Simulation summary

With B2GP-PLYP-D3(BJ)//ωB97X-D3(BJ), we obtain for gaseous RhClBr (name: bromochlororhodium) (remark: not checked against measurements) a vertical IP of 9.90 eV, an electron affinity (vertical) of 3.42 eV, an electron affinity (adiabatic) of 3.53 eV and a VDE of the anion of 3.65 eV.
With GGA-PBEsol, we obtain for wurtzite AlN doped with 16.7% Gd on the cation sites (relaxed lattice parameters and positions (zero stress), one Al₄₀Gd₈N₄₈ SQS, no configurational averaging) a static dielectric tensor component ε_11 = ε_22 at constant strain (3 ∥ c) of 9.94 and an ε_∥(0) for E ∥ c at fixed strain of 12.16.
Calculations on an isolated pair of neutral Ca and Br atoms (lowest electronic state found, relative to the separate atoms) with scalar-relativistic ωB97M-V (remark: not checked against measurements) yield a pair potential V(r) at r = 0.6 Å of 721.0 eV, a pair potential V(r) at r = 0.7 Å of 447.5 eV, a pair potential V(r) at r = 0.8 Å of 292.4 eV, a pair potential V(r) at r = 0.9 Å of 194.2 eV, a pair potential V(r) at r = 1 Å of 129.0 eV and a pair potential V(r) at r = 1.1 Å of 86.49 eV.
Calculations on the conversion of adsorbed Mo(CH₂CHCHCH₂)₂ and adsorbed oxygen into adsorbed Mo(CH₂CHCHCH₂)(CH₂CHCCH₂) and adsorbed OH on Mo(110) with optB88-vdW//rev-vdW-DF2 (remark: the same calculation in rev-vdW-DF2 missed its lab check; the barrier may be far too high, as the path may not begin at the reactant's lowest pose) yield an activation barrier with respect to the separately adsorbed reactants of 1.69 eV.
With ωB97M-V//ωB97X-D3(BJ), we obtain for the gas-phase dissociative ionization e⁻ + MoCp2Br2 → MoCpBr2 + Cp⁺ + 2 e⁻ (remark: not checked against measurements) a thermodynamic threshold energy at 0 K of 10.99 eV.
With a collision-limit estimate on ωB97M(2)//PBE0-D3(BJ), we obtain for the gas-phase reaction Cr(CO)5(CNMe) → Cr(CO)5 + CNMe (CNMe: methyl isocyanide) (remark: not checked against measurements) a log10 k_∞ (s⁻¹), upper bound, 200 °C of -4.5, a log10 k_∞ (s⁻¹), upper bound, 300 °C of -0.4 and a log10 k_∞ (s⁻¹), upper bound, 400 °C of 2.4.
Calculations on a C atom (in C3H10NSi; bonded to 3 H and Si, and to Ta of the surface) of reacted SiMe3(NHSiMe3) (split into C3H10NSi (on Ta) and C3H9Si (on Ta)) on distorted, bare (100) slab of cubic TaN (surface concentration Γ = 0.65 nm⁻²) with PBEsol ΔSCF on r²SCAN+rVV10 geometries (remark: not checked against measurements; the thin slab distorts; the surface is metastable, as it has a lower form; the slab is probably too thin, so it may be 0.4 eV off; other products may be lower) yield a core-level C 1s binding-energy shift (relative to C bonded to 3 H and Si in gaseous SiMe3(NHSiMe3), after adding the adsorbate-free surface's work function) of -1.44 eV.
With HSE06-D3//r²SCAN+rVV10, we obtain for SiH3(NMe2) adsorbed on fluorinated monoclinic HfO2(001), with 7.6 bridging F per nm² (molecularly adsorbed at 0.95 per nm²) (remark: not checked against measurements; one of several forms of this termination; the surface is metastable, as it has a lower form; at best metastable, as a reacted form is lower in r2SCAN+rVV10) an adsorption energy, negative when adsorption is favourable of -1.35 eV.
Calculations on an O atom (bonded to 1 In and 2 Ga at 1.83 to 2.24 Å) in non-crystalline InGaZnO₄ (defect-free, melt-quenched sample 8) with r²SCAN with semicore states (remark: such values missed their lab check; a learned potential made the glass) yield a ¹⁷O C_Q of 4.68 MHz.
Calculations on a substitutional fluorine impurity (F_O) in amorphous In-Ga-Zn-O of composition In:Ga:Zn = 1:1:4 (E_F = E_CBM, chemical potentials from ½F₂ and ½O₂, O site with bonds of 1.84 Å to Ga, 1.99 and 2.25 Å to Zn and 2.18 Å to In before substitution) with HISS (remark: a learned potential made the glass; not checked against measurements; one site in one model; in a larger cell the conduction band may take its electrons) yield an energy of formation for charge state -1 of 0.21 eV.
Calculations on the gas-phase reaction WF5 + SiH4 → WHF4 + SiH3F with CCSD(T)//PBE0-D3(BJ) (remark: not checked against measurements) yield a H_TS − ΣH(separated reactants) at 298 K, one step of 34.4 kJ/mol.
With r²SCAN+rVV10, we obtain for monoclinic (P21/c) ZrO2 with Y on 6.25% of the cation sites and compensating vacancies on 1.56% of the O sites (clamped to the polar phase's (001) plane at +3% biaxial strain, in its own lowest orientation, one quasi-random Zr30Y2O63 cell) a cell volume normalized per cation site of 36.06 Å3 and a mean of the two in-plane normal stresses (positive in tension) of 3.7 GPa.
With PBE0-D3(BJ)//ωB97X-D3(BJ), we obtain for the gas-phase dissociative electron attachment e⁻ + Ni(vtms)(CO)2 → Ni(CO)2⁻ + SiMe3(vinyl) (vtms: vinyltrimethylsilane) (remark: not checked against measurements; the double hybrid and the other functionals disagree) a thermodynamic threshold energy at 0 K of 0.90 eV.
Calculations on SiMe3F adsorbed on a free monolayer of MoS2 (coverage 0.72 per nm², intact) with r²SCAN+rVV10 (remark: not checked against measurements) yield an adsorption energy, negative when adsorption is favourable of -0.33 eV.
Calculations on adsorbed AlCl₃ on a bare β-Ga₂O₃ (010) surface (coverage 0.73 per nm², reacted: split into AlCl2 (on Ga and O) and Cl (on Ga), 1 Al-Cl bond opened) with HSE06-D3//r²SCAN+rVV10 (remark: not checked against measurements; counts from the monomer, though the vapour can be largely dimers; the surface is metastable, as it has a lower form; other products may be lower) yield a reaction energy for chemisorption from the gas, with reaction at the surface (negative = exothermic) of -4.82 eV.
Calculations on gaseous As(OEt) (name: ethoxoarsenic) with ωB97X-D3(BJ) yield an interatomic distance d(As-O) of 1.769 Å.